At the r²SCAN+U+rVV10 level, Br8CoFe2 (space group #12) shows an electron effective mass along b of 11 m_e and an effective mass m_n* for electrons 16° away from [101] of 12 m_e.

According to r²SCAN+U, Ca3YMn3O3(BO3)4 (space group Pm) has an electron effective mass along b of 2.1 m_e, an effective mass of electrons at an angle of 9° to the crystallographic a axis of 7.1 m_e and an electron effective mass m_e* at 9° from the (001) normal of 8.8 m_e.

According to r²SCAN+rVV10, TlHBr (space group Immm) has an effective mass of electrons along the crystallographic a axis of 0.34 m_e, an electron effective mass along b of 0.34 m_e and an effective electron mass in the c direction of 3.6 m_e.

At the r²SCAN+rVV10 level, FrRb2TaTe4 (space group #121) shows a m_e* in the ab plane of 0.99 m_e and an effective electron mass in the c direction of 0.73 m_e.

At the r²SCAN+rVV10 level, PdTeIBr (space group P-1) shows an effective mass m_n* for electrons 6° away from [11−1] of 0.27 m_e, an effective mass m_n* for electrons 19° away from [1−10] of 0.60 m_e and an effective mass m_n* for electrons 26° away from [101] of 1.1 m_e.

According to r2SCAN, Hf2Mg3N6Zr (space group #12) has an effective mass of electrons along the crystallographic a axis of 0.36 m_e, an electron effective mass along b of 0.37 m_e and an electron effective mass perpendicular to the ab plane of 0.41 m_e.

At the r²SCAN+rVV10 level, P2S6Si (space group #146) shows a m_e* in the ab plane of 0.47 m_e and an effective electron mass in the c direction of 0.59 m_e.

At the r²SCAN+rVV10 level, C8H13NO6 (space group #4) shows an electron effective mass along b of 9.9 m_e.

At the r2SCAN level, Na2NHSO3 (space group Pccn) shows an effective electron mass in the c direction of 0.67 m_e, an effective mass of electrons along the crystallographic a axis of 0.80 m_e and an electron effective mass along b of 0.90 m_e.

According to r²SCAN+rVV10, Cs3Er2PrTe6 (space group #12) has an electron effective mass along b of 0.41 m_e, an effective mass of electrons along the crystallographic a axis of 0.42 m_e and an electron effective mass perpendicular to the ab plane of 0.61 m_e.

At the r²SCAN+rVV10 level, C7H10N2O2 (space group #2) shows an electron effective mass m_e* at 18° from the (001) normal of 3.4 m_e, an effective mass m_n* for electrons 21° away from [1−10] of 8.4 m_e and an effective mass m_n* for electrons 19° away from [01−1] of 11 m_e.

According to r2SCAN, AlCaF6Na (space group #150) has a m_e* in the ab plane of 0.58 m_e and an effective electron mass in the c direction of 0.59 m_e.